Simulation summary

Compound, Space group, Theory, Result
CsK2At3, "P-3m1, #164", PET-MAD-S 1.6+D3(BJ) (machine-learned potential), single-crystal elastic constant C44 8.12 GPa; Poisson's ratio (Hill) 0.375; polycrystalline longitudinal elastic wave velocity vl 1.829 km/s; polycrystalline transverse sound velocity 0.817 km/s; Debye temperature from elastic constants 73.33 K
Sr3InO, P63/mmc, MACE-MPA-0 (machine-learned potential), single-crystal elastic constant C44 6.33 GPa; Poisson's ratio (Hill) 0.322
Ag2Ti2HfS6, "P-31m, #162", MACE-MPA-0 (machine-learned potential), single-crystal elastic constant C44 2.84 GPa; Poisson's ratio (Hill) 0.409
ScInMnMoO6, "R3, #146", PET-OMat-S (machine-learned potential), single-crystal elastic constant C44 43.78 GPa; highest Γ-point phonon frequency of the simulation cell 596.8 cm⁻¹; enthalpy of mixing ΔH_mix from the R3 end members Sc2MnMoO6 and In2MnMoO6 6.885 meV atom⁻¹; Poisson's ratio (Hill) 0.365; polycrystalline longitudinal elastic wave velocity vl 6.255 km/s; polycrystalline transverse sound velocity 2.884 km/s